First-principles data

formula; space group; system; functional; remark; result
Pb single atom on pristine 1H-phase MoS₂ monolayer, free-standing; -; at the saddle point for penetration through the sheet; r2SCAN+rVV10; -; energy required to deform the sheet 8.50 eV
polar orthorhombic (Pca21) ZrO2 with Ce on 12.5% of the cation sites, with the dopants clustered on neighbouring sites; -; stress-free, Zr28Ce4O64 cell, lowest unconstrained path found for polarization reversal in 32 formula units; r²SCAN; not checked against measurements; ferroelectric switching barrier 21.2 meV per formula unit
amorphous In-Ga-Zn oxide (In:Ga:Zn = 1:4:1); -; Ga atom (bonded to 4 O at 1.82 to 1.90 Å) (the highest in coupling of 3 such), defect-free, quenched sample 1; r2SCAN with semicore states; "such values missed their lab check; a learned potential made the glass"; ⁷¹Ga quadrupolar coupling constant C_Q 14.4 MHz
bare (110) face of RuAl; -; "surface Ru atom (bonded to 6 Al and 4 Ru, and to Cl and Ga of the adsorbate; 0.2 Å above the adsorbate-free surface's top heavy atom) beside reacted GaCl3 (split into ClGa (on Ru) and 2 × Cl (on Al and Ru)), adsorbate coverage of 1.00 per nm²"; r2SCAN ΔSCF on r2SCAN+rVV10 geometries; "its lab check passed, but had no case like this; its calibration, in a metal, may not carry over; other products may be lower"; binding energy E_b of the ruthenium 3d5/2 level with respect to the Fermi energy after calibration to one experimental line 278.80 eV
the aqueous cleavage of the Ge-Ge bond of GeH2(GeH3)-GeH3 (a cluster model of germanium) by NH2O⁻; -; 3 further explicit waters, etchant at 1 mol/L, direct path with no adduct; ωB97M-V/SMD//B3LYP-D4; "this method missed its lab check; no saddle was found, so a constrained structure stands in for it"; electronic energy of the first transition state relative to the separated reactants (Ge-O forms and Ge-Ge breaks) 26.8 kJ/mol
P + Zr system (two neutral atoms in free space); -; lab energies for Zr on stationary P, classical scattering off the repulsive wall of the lowest electronic state found; scalar-relativistic r2SCAN; not checked against measurements; "nuclear contribution to the stopping cross section at 395 eV 581 eV Å²; nuclear contribution to the stopping cross section at 1184 eV 1050 eV Å²; nuclear contribution to the stopping cross section at 3945 eV 1670 eV Å²; nuclear contribution to the stopping cross section at 11836 eV 2400 eV Å²"
a-In–Ga–Zn–O with cation ratio In:Ga:Zn = 10:1:1; -; "O atom (neighbours Ga at 1.91 Å (which has 3 O), Zn at 2.00 Å (5 O), In at 2.17 Å (5 O), In at 2.33 Å (5 O); 3.26 Å from the defect) at an O vacancy (charge +1; the missing O was bonded to 2 In and 1 Ga; nearest metals Ga at 2.0 Å, In at 2.3 Å, In at 2.7 Å, Zn at 3.6 Å and Ga at 3.8 Å)"; r²SCAN; "a learned potential made the glass; this form is never the stable one in HSE06"; "s-orbital spin population in the atom's PAW sphere 0.005 electrons; p component of the local spin magnetization in the PAW sphere 0.027 electrons"
gaseous GaI3; -; name: gallium triiodide; B2GP-PLYP-D3(BJ)//ωB97X-D3(BJ); -; vertical IP 9.58 eV
wurtzite GaN; P6₃mc; H–N complex (Hᵢ–Nᵢ), charge 0, C1 symmetry, local vibrational mode: the 3rd highest of 8, a bend or wag of H across its bond to N; r²SCAN; -; "harmonic wavenumber 1121 1/cm; mode wavenumber in the harmonic approximation (one N 1.02 Å from the defect's H labelled as ¹⁵N rather than ¹⁴N) 1119 1/cm"
the aqueous cleavage of the Si-N bond of Si(NH2)3-N(SiH3)2 (a cluster model of silicon nitride) by water (helped by F⁻); -; 3 further explicit waters, etchant at 1 mol/L, associative path; r2SCAN-D4/SMD//B3LYP-D4; "this method missed its lab check; ωB97M-V's Si-N barriers are far below those from measured etch rates"; "Δ‡G at 25 °C (greatest increase from the reactants or any preceding local minimum) 76.4 kJ mol⁻¹; base-10 logarithm of the per-bond Eyring rate in s⁻¹ at 25 °C and an etchant concentration of 1 mol L⁻¹ -0.6"
amorphous In-Ga oxide (In:Ga = 3:1); -; O atom (bonded to 4 In at 2.13 to 2.19 Å), defect-free, quenched sample 3; LAK on r2SCAN geometries; "such values missed their lab check; a learned potential made the glass"; ¹⁷O NMR quadrupolar coupling parameter C_Q -1.36 MHz
loss of S⁻ from gaseous CrS⁻ leaving a neutral Cr atom; -; -; ωB97M-V//ωB97X-D3(BJ); not checked against measurements; dissociation energy at 0 K 2.64 eV
polar o-phase (Pca21) ZrO₂ (110) film with 5 layers of metal ions and vacuum on both sides; -; polar axis along c, clean surfaces; r2SCAN+rVV10; "not checked against measurements; the k-mesh can miss a band edge"; "electron affinity from the bulk band edge for the surface with the higher vacuum level 1.85 eV; electron affinity measured from the bulk E_C to the lower of the two surface vacuum levels 1.72 eV"
3C-SiC; -; interstitial N atom (Nᵢ), zero net charge, N↑ − N↓ = 1; r2SCAN + T-matrix and Boltzmann transport; "this method missed its lab check; leaves out scattering by the defect's spin or reorientation; may not be converged in the phonon mesh"; "n_defect for a 10% reduction in κ_L at room temperature 4.5e+18 cm^-3; n_defect for a 50% reduction in κ_L at room temperature 9.3e+19 cm^-3"
(001)-oriented o-HfO₂ (Pca2_1) between two shorted LaNiO₃(001) electrodes terminated by NiO₂ planes; -; 8 cation planes thick, cubic perovskite LaNiO3 strained to fit the film, abrupt single-domain model, polarization counted from cubic fluorite; r2SCAN+rVV10; "not checked against measurements; the electrode is strained by up to 6.6%; an electrode reconstructed"; perpendicular strain ε_⊥ at the centre of the film, measured from bulk with the same in-plane lattice 0.0 %
Ti(NMe2)4 adsorbed on bare CoSi2(111), ending in a Si-Co-Si trilayer; -; coverage 0.91 × 10¹⁴ cm⁻², molecular state; r2SCAN+rVV10; -; "shortest bond length between an Ti atom of the adsorbate and an Co atom of the surface 3.24 Å; shortest bond length between an N atom of the adsorbate and an Si atom of the surface 1.85 Å; largest Ti-N bond length change upon adsorption 0.298 Å; largest C-N bond length change upon adsorption 0.040 Å; largest C-H bond length change upon adsorption -0.013 Å"